Task: estimate the PBEsol result for the band of the antisymmetric deformation of CH3 bonded to O (3 modes per cell) at the reacting site after the step Si-H* + Si(nPr)(OMe)3 → Si-Si(nPr)(OMe)2* + MeOH on H-terminated Si(100)-(2×1) (one H per dimer atom) (in-plane cell area of 1.2 nm²) (remark: the product may have lower forms).
Answer: ω_harm (intensity-weighted mean) 1416 cm⁻¹

Task: estimate the rev-vdW-DF2 result for the band of the twist of CH2 bonded to C and Si (mixed with the rock of CH3 bonded to C; the lower in wavenumber of 2 such; one mode per cell) at the reacting site after the step N-H* + Si(nPr)Cl3 → N-Si(nPr)Cl2* + HCl on β-Si3N4(0001) with surface densities of 6.0 nm⁻² for NH2 and 6.0 nm⁻² for NH (in-plane cell area of 1.5 nm²) (remark: such values missed their lab check in r2SCAN+rVV10; the product may have lower forms).
Answer: vibrational frequency in the harmonic approximation 977 cm⁻¹

Task: estimate the HSE06 at r2SCAN's lattice result for C on the O site neighboring the K interstitial in α-quartz silica (charge +2, C1 symmetry, local vibrational mode: the only one, in a phonon gap) (remark: its lab check passed, but had no case like this; may lie within the host's longitudinal optical band).
Answer: vibrational frequency in the harmonic approximation 921 cm⁻¹